GdZn₂SiGe [#129] / PBEsol / volume 17.7 Å³/atom
CuAlOSe [#129], at 2 GPa / TPSS / electronic density of states near the Fermi level (within about 0.2 eV) 0.219 states/eV per atom
SrAg₂GeS₂Se₂ [#1], -3% biaxial strain in the (010) plane / GW (G0W0 from HSE06) / computed direct band gap 1.425 eV
1T-HfSe₂, -1.5% uniaxial strain along [0001] / HSE06+D3 / effective mass of electrons 0.47 m0